We ran r2SCAN+rVV10 with HSE06 band edges on a substitutional germanium impurity at the arsenic site in ordered AlSb0.75As0.25 (space group #215) (an ordered alloy, with the pure elements as reservoirs) (remark: not checked against measurements) and found that its energy of defect formation with the Fermi level at the gap centre is 1.34 eV and its stable charge state q at midgap E_F is -1 e.

When Se on Si's site at the perfect 60° dislocation in Si (space group Fd-3m) (Burgers vector 1/2⟨110⟩, line along ⟨110⟩, glide plane (111), core structure: glide set, with a 5/7 ring and its core atoms paired along the line, one defect per 15.4 Å of line) is calculated with r2SCAN (remark: not checked against measurements), the (+2/+1) transition level above the bulk valence band maximum for the defect in bulk material is 0.23 eV and the (+1/0) transition level above the bulk valence band maximum for the defect in bulk material is 0.58 eV.

We ran r2SCAN on a carbon–tin defect pair (C_O–Sn_Hf) in monoclinic HfO2 (space group #14) (on the O site with 4 Hf neighbours at a mean 2.20 Å, net spin 1 μB at charge -1 and 0 μB at charge -2) (remark: one charge is never the lowest (negative U); the host also self-traps holes; such barriers missed their lab check, and real ones can be far lower) and found that its E_b (Marcus), hole capture, q = -2 is 0.52 eV.

When the gas-phase proton-transfer reaction Ta(OH)3Cl2 + H2O → Ta(OH)4Cl + HCl is calculated with PW6B95-D3(BJ)//ωB97X-D3(BJ) (remark: the same calculation in ωB97M-V missed its lab check on activation energies; the saddle lies below the separated products), the activation enthalpy at 298 K relative to the separated reactants on the singlet surface is 6.0 kJ mol⁻¹.

We ran HSE06 ΔSCF on r2SCAN+rVV10 geometries on a surface Al atom (bonded to 3 O, and to Cl of the adsorbate; 0.3 Å above the adsorbate-free surface's top heavy atom; one of 3 alike) beside reacted WCl6 (split into Cl5OW (with O from the slab, on Al) and Cl (on Al)) on clean α-Al2O3(0001) surface (coverage 0.73 per nm²) (remark: its lab check passed, but had no case like this; other products may be lower) and found that its Al 2p3/2 BE shift from the substrate signal is -0.02 eV.

When P on Si's site next to S on O's site in α-quartz SiO2 (space group P3221) (charge 0, spin 1/2, about C1 symmetry, nucleus: O with 1 P at 1.59 Å and 1 Si at 1.63 Å, 1.59 Å from the atom with the most spin) is calculated with PBEsol on HSE06 geometries (remark: this charge is never the stable one), the isotropic hyperfine parameter a for ¹⁷O is -27.0 MHz, the ¹⁷O anisotropic hfi parameter (A∥ − a)/2 is -2.26 MHz, the ¹⁷O quadrupole coupling constant is -7.22 MHz and the ∫(ρ↑ − ρ↓) dV over the atom's Voronoi cell is 0.016 electrons.

When the reaction Mo(CH2CHCHCH2)3* → Mo(CH2CHCHCH2)2(CH2CHCCH2)* + H* on Mo(110) precovered with 11.4 H per nm² (1.75 nm² cell) is calculated with harmonic transition-state theory on RPBE//rev-vdW-DF2 (remark: may be too fast, as any rise to the separated fragments isn't counted; the reactant is unbound in this method, so this means little), the log10 of the forward rate coefficient in s⁻¹ at 200 °C is 7.7, the log10 of the forward rate coefficient in s⁻¹ at 300 °C is 8.7 and the log10 of the forward rate coefficient in s⁻¹ at 400 °C is 9.4.

When a substitutional iron impurity at the hafnium site in ordered Hf0.5Zr0.5O2 (space group #7) (net spin 4 μB at charge +2 and 5 μB at charge +1, in a metastable form at charge +1) is calculated with HISS (remark: the same atoms are lower as another defect; a lower electronic state was found; such values missed their lab check), the E_em^vert (e⁻ capture, initial q = +2) is 4.36 eV.

We ran rev-vdW-DF2 on the reaction SiN(CH3)2* → N(CH3)2* + Si* on Ni/Si-terminated NiSi(010) (axes b < a < c) (remark: this method missed its lab check) and found that its energy barrier for the surface reaction from the adsorbed initial state is 0.25 eV.

When a substitutional calcium impurity at the tungsten site in CW (space group #187) (rich limits set by the pure elements or spontaneous vacancies, ignoring other compounds) is calculated with r2SCAN (remark: not checked against measurements; may not be converged with the cell's size), the heat of solution of bulk calcium at the W-rich limit is 5.85 eV and the heat of solution of bulk calcium at the C-rich limit is 5.39 eV.

We ran RPBE on Hf diffusion along the Σ11 (113)[1-10] symmetric tilt grain boundary in fcc Ir (remark: the same calculation in r2SCAN missed its lab check) and found that its total activation energy for diffusion along [1-10] is 2.71 eV, its total activation energy for diffusion along [33-2] is 3.57 eV, its change in diffusion activation energy from bulk to boundary (direction of lowest activation energy) is -1.20 eV and its ΔQ + E_seg for the direction of lowest activation energy, with ΔQ = Q_gb − Q_bulk is -1.51 eV.

When an O atom (bonded to 3 Ga and 1 Zn; 3.29 Å from the defect) at an O vacancy (charge +2; the missing O was bonded to 3 Ga; nearest metals Ga at 1.9 Å, Ga at 2.6 Å, Ga at 2.8 Å, Ga at 3.0 Å and Ga at 3.0 Å) in amorphous Ga-Zn-O with Ga:Zn = 5:1 is calculated with HSE06 on r2SCAN geometries (remark: such values missed their lab check; a learned potential made the glass; includes a lasting rearrangement of the glass), the oxygen-17 quadrupolar coupling C_Q is 5.14 MHz.